RPBE//r2SCAN+rVV10 predicts that the etch step (*O)SiF3 + HF(g) + HF(g) → *OH + HF(g) + SiF4(g) (HF breaking the last Si-O back bond, with a second HF as the proton's relay; once the site has reacted with 2 HF) on (101) face of low cristobalite (SiO₂) bearing 4.9 F atoms per nm² (cell area 1.63 nm²) (remark: not checked against measurements; a lower adsorbed state, with the proton already passed, may exist) has an E(slab with both reactants co-adsorbed) − E(slab) − ΣE(isolated molecules) of -0.11 eV.

rev-vdW-DF2 gives bond scission in MoO₂(NH)Br* to give MoO₂Br* and NH* on a β-Mo₂N(001) slab terminated by Mo and N atoms (remark: this method puts whole depositions too far uphill; the program warned about an electronic state) a reaction energy relative to isolated adsorbed species, without coadsorbate interactions of 0.07 eV.

r2SCAN+rVV10 predicts that the band of the antisymmetric Al-O stretch of OH bonded to two Al (mixed with the skeletal bend at Al bonded to six O; bend of OH bonded to two Al; one mode per cell) at the reacting site after the step O-H* + O-HfCl3* → (O)2HfCl2* + HCl (earlier: HfCl4 binds at O-H and loses Cl as HCl) on hydroxyl-terminated α-Al₂O₃(0001) (15.3 μ-OH/nm²) (1.4 nm² surface cell) (remark: the product may have lower forms; less sure, as it couples to atoms that were held) has a proportion of the band due to the named motion of 27 %.

scalar-relativistic PBE0 gives a neutral Sr atom interacting with a neutral Tl atom in vacuum (lowest-energy state found, separate α and β spatial orbitals) (remark: unlike r2SCAN's) a net number of unpaired electrons at 0.6 Å of 3 and a net number of unpaired electrons at 2.8 Å of 1.

ωB97M-V/C-PCM//B3LYP-D4 gives aqueous Ge-Si scission with HF₂⁻ as the etching species (Ge(SiH₃)(OH)₂-SiH₃ cluster for SiGe) (1 further explicit water, etchant at 1 mol/L, associative path) (remark: this method missed its lab check; the change with temperature is unreliable; rough, as its top isn't a saddle; with so few waters the separated reactants lie too high, so the etchant seems too reactive; ωB97M-V's barriers for Ge and SiGe are far above those from measured etch rates) a log₁₀(k_TST/s⁻¹) per bond (80 °C, [etchant] = 1 M) of -7.0.

rev-vdW-DF2 gives the splitting of surface-bound C₂H₂ into 2 surface-bound CH fragments on iridium(111) with a pre-existing silicon coverage of 16.5 atoms per nm² (supercell area of 1.03 nm²) (remark: this method missed its lab check on clean surfaces' barriers; the surface itself rearranges; the layer has a lower arrangement that the search missed; the layer is metastable) an energy barrier for the surface reaction from the adsorbed initial state of 1.91 eV.

HSE06 predicts that Al-doped monoclinic HfO₂ (P21/c) with Al on 12.5% of cation sites and charge-compensating vacancies on 3.12% of O sites (zero pressure, one Hf₂₈Al₄O₆₂ SQS) (remark: not checked against measurements) has a calculated VBM–CBM gap (counting any defect levels) of 5.54 eV.

r2SCAN on r2SCAN+rVV10 geometries predicts that a C atom (in C6H18HfN3; bonded to 3 H and N; C-N 1.45 Å) of the adsorbed product of the step Hf(NMe2)4 → Hf(NMe2)3* + NMe2* on bare Mo(110) (coverage 0.89 per nm²) (remark: the product may have lower forms) has a Bader charge on C in the ground state of 0.40 e.